a single P adatom on Pt(111)
functional: RPBE
remark: not checked against measurements
Ead, free-atom reference (negative for exothermic adsorption): -5.208 eV

single tungsten adatom on Ta(110) whose surface layer is a quarter Mg
functional: PBEsol
remark: the same calculation in r2SCAN+rVV10 missed its lab check on metal adatoms; the adatom is metastable, as it's lower once it enters or rearranges the surface; the added element's arrangement is assumed
Ead, free-atom reference (negative for exothermic adsorption): -7.121 eV

single Ti atom adsorbed on W(211)
functional: r2SCAN+rVV10
remark: this method missed its lab check on metal adatoms; the program warned about an electronic state; the slab's magnetism may be an artefact
Ead, free-atom reference (negative for exothermic adsorption): -5.598 eV

lone Os adatom on the bare (010) face of NiSi (space group No. 62 in the Pnma setting, b shortest)
functional: rev-vdW-DF2
remark: the same calculation in r2SCAN+rVV10 missed its lab check on metal adatoms; the thin slab distorts; the surface is metastable, as it has a lower form
Ead, free-atom reference (negative for exothermic adsorption): -8.212 eV

single Ni atom adsorbed on Ag(111) at a biaxial strain of −3%
functional: RPBE
remark: the same calculation in r2SCAN+rVV10 missed its lab check on metal adatoms
Ead, free-atom reference (negative for exothermic adsorption): -1.984 eV

lone Ge ad-atom directly on TiC(100), with no layer in between
functional: r2SCAN+rVV10
remark: not checked against measurements
Ead, free-atom reference (negative for exothermic adsorption): -3.446 eV

a single Ga adatom on monolayer WSe2
functional: r2SCAN+rVV10
remark: this method missed its lab check on metal adatoms
Ead, free-atom reference (negative for exothermic adsorption): -0.926 eV

a single Au adatom on Ru(10-10)
functional: PBEsol
remark: the same calculation in r2SCAN+rVV10 missed its lab check on metal adatoms
Ead, free-atom reference (negative for exothermic adsorption): -3.989 eV